Sr3Mg3In2Ga (P-62m)
functional: DFT (r2SCAN)
average volume per atom: 29.7 Å^3/atom

D022-type trinickel aluminide
functional: DFT (r2SCAN)
average volume per atom: 11.0 Å^3/atom

Mg2CuGaSe4 (Fmm2)
functional: PET-MAD-S 1.6 (machine-learned potential)
average volume per atom: 24.0 Å^3/atom

Mg2Ge2P3As (Pm), -3% [001] uniaxial strain
functional: DFT (r2SCAN)
average volume per atom: 22.6 Å^3/atom